Computed values

r2SCAN on r2SCAN+rVV10 geometries run on bare monoclinic HfO2(001), surface Hf atom (bonded to 4 O, and to 2 O of the adsorbate; 0.7 Å below the adsorbate-free surface's top heavy atom) beside reacted hexafluoroacetylacetone (enol) (split into C5HF6O2 (on Hf and O) and H (on O)), coverage 0.95 per nm² (remark: the surface is metastable, as it has a lower form; other products may be lower) finished: initial-state Bader charge of Hf (no core hole) = 2.61 e, final-state Bader charge of Hf, including the core-hole charge = 2.75 e